[DD-PBE0 on HSE06 geometries] monoclinic ZrO₂ [P2₁/c, No. 14], C_O–F_O complex, charge 0, spin 1/2, on the O site with 4 Zr at a mean 2.21 Å and the O site with 3 Zr at a mean 2.09 Å, about C1 symmetry, nucleus: Zr with 6 O at 2.08 to 2.26 Å and 1 C at 2.27 Å, 2.27 Å from the atom with the most spin (remark: this charge is never the stable one): quadrupolar coupling constant of ⁹¹Zr = -22.8 MHz, net spin within the atom's Voronoi cell = 0.032 electrons
[r²SCAN on HSE06 geometries] HfZrO₄ [Pc, No. 7], Al_Zr–W_Hf complex, polar orthorhombic phase, Hf and Zr in alternate (001) planes, charge 0, spin 1/2, about C1 symmetry, nucleus: Zr with 7 O at 2.03 to 2.31 Å, 3.45 Å from the atom with the most spin (remark: not checked against measurements): quadrupolar coupling constant of ⁹¹Zr = 19.9 MHz